Computed values

Crystal & Space group & Functional & Remark & Result \\
\hline
Dy$_{2}$MgO$_{2}$Cl$_{4}$ & R-3m, rhombohedral & HSE06 & 4f levels left out & calculated energy gap 5.8 eV \\
Sr-Ir-Sn compound Sr$_{3}$Ir$_{4}$Sn$_{4}$ & I-43m, cubic & r²SCAN & - & E$_{form}$ -0.6 eV per atom \\